* zinc-blende GaAs in F-43m, B on Ga's site, charge 0, Td symmetry: HSE06 at r2SCAN's lattice mean distance from B to 4 As neighbours (for the defect's B, 64-site cell, one k-point) 2.168 Å